crystal  symmetry  functional  undoped conductivity over relaxation time (300 K) [×10¹⁸ per Ω m s]  undoped conductivity over relaxation time (600 K) [×10¹⁸ per Ω m s]  undoped conductivity over relaxation time (900 K) [×10¹⁸ per Ω m s]
Th2Re2Si2C  C2/m  HSE06 with spin–orbit coupling  36  40  47